Computed values

According to r²SCAN+rVV10, the band of the antisymmetric deformation of CH3 bonded to Si (6 modes per cell) at the reacting site before the step O-SiMe3* + MgCp2 → O-Mg(C5H5)* + Si(C5H5)Me3 (earlier: SiMe3(NMe2) binds at O-H and loses NMe2 as HNMe2) on alpha-cristobalite SiO2 (101) surface carrying 4.9 × 10¹⁴ single silanols/cm² (computational cell 1.6 nm² in area) (remark: such values missed their lab check in r2SCAN+rVV10) has a lowest harmonic frequency in the band of 1434 1/cm, an upper end of the band's harmonic frequency range of 1465 1/cm, a ν̃_harm (E ⊥ surface) of 1460 1/cm and a harmonic vibrational frequency (E ∥ surface) of 1449 1/cm.